First-principles data

Within PBEsol on rescaled r2SCAN geometries, cleavage along the (100) plane of NbC (space group Fm-3m, #225) (niobium and carbon in the top layer of each fracture surface, split between planes spaced 2.24 Å apart) (remark: not checked against measurements) is found to have a relaxed work of separation W_sep in the 1×1 surface cell (both surfaces combined) of 3.38 J/m^2, a rigid W_sep (both faces together, unrelaxed) of 4.15 J/m^2 and a maximum traction under rigid separation (estimated at the r2SCAN peak-traction opening) of 35.4 GPa. gaseous Mo(CO)2(PH3) (name: dicarbonyl(phosphine)molybdenum) was studied in PBE0-D3(BJ)//ωB97X-D3(BJ) (remark: not checked against measurements), where its IE_v equals 7.36 eV, its vertical first electron affinity equals 0.92 eV, its electron affinity E(optimized neutral) − E(optimized anion) equals 0.99 eV and its anion VDE equals 1.01 eV. the reaction Al(CH2CHCH2)(N(CH3)2)2* → Al(CH2CHCH2)(N(CH3)2)* + N(CH3)2* on Al/Co-terminated CoAl(110) was studied in r2SCAN+rVV10//rev-vdW-DF2 (remark: the same calculation in rev-vdW-DF2 missed its lab check; the program warned about an electronic state; the slab's lower magnetic state isn't used), where its activation barrier relative to the adsorbed reactant equals 0.30 eV. Sc on Ga's site next to a vacancy of N in wurtzite GaN (space group P63mc) (net spin 0 μB at charge +1 and 1 μB at charge 0) was studied in HSE06 (remark: such barriers missed their lab check, and real ones can be far lower), where its classical activation energy for electron capture at charge +1, from the CC diagram equals 0.00 eV, its Marcus electron-capture barrier, q = +1 equals 0.00 eV, its height of the crossing point above the initial-state minimum in the configuration coordinate diagram, hole capture at q = 0 equals 1.82 eV and its Marcus hole-capture barrier, q = 0 equals 1.61 eV. Within RPBE on r2SCAN geometries, In_i in amorphous WN (seeded in the largest open-volume sites and relaxed, site-averaged) (remark: the same calculation in r2SCAN missed its lab check; a learned potential made the glass; the glass settled further at some sites; other atoms move most in some hops; single hops understate the barrier to diffusion) is found to have a lowest single-hop migration barrier of 1.96 eV and a solution energy at the transition state of the lowest-barrier hop (bulk In reference) of 4.15 eV. Within DD-r2SCAN, Fe_Ti in anatase (TiO₂) (ground-state structure at each charge state q) (remark: the supercell may bias an open shell's anisotropy; not checked against measurements) is found to have a rate of change of the formation energy with equibiaxial tensile strain in (001), charge -2, Fermi level at the top of the valence band of -183 meV/% and a linear coefficient of E_f(ε) for uniaxial stress in the [100] direction, ε > 0 in tension, charge state -2, ε_F at the VBM of -73 meV/%. Within transition-state theory with Eckart tunneling on PBE0-D3(BJ)//ωB97X-D3(BJ), the gas-phase reaction Mo(cyclo[CH2CHCHCHCHCHCH])(CO)2 + B(OH)(OSiH3)2 → MoH(cyclo[CH2CHCHCHCHCHCH])(OB(OSiH3)2)(CO)2 (second reactant: a molecular model of boron's hydroxyl; surface modeled: silica) (remark: not checked against measurements) is found to have a decadic logarithm of the reaction rate constant in cm³ per molecule per second at 100 °C in the high-pressure limit of -16.5, a decadic logarithm of the reaction rate constant in cm³ per molecule per second at 200 °C in the high-pressure limit of -16.4, a decadic logarithm of the reaction rate constant in cm³ per molecule per second at 300 °C in the high-pressure limit of -16.4 and a decadic logarithm of the reaction rate constant in cm³ per molecule per second at 400 °C in the high-pressure limit of -16.3. Within r2SCAN + defect scattering theory, ScSi (space group Cmcm, #63) (remark: not checked against measurements; it's magnetic in only some functionals) is found to have a vacancy resistivity per at.% of Sc in excess of stoichiometry, dilute limit, for vacant Si sites of 95.4 μΩ·cm.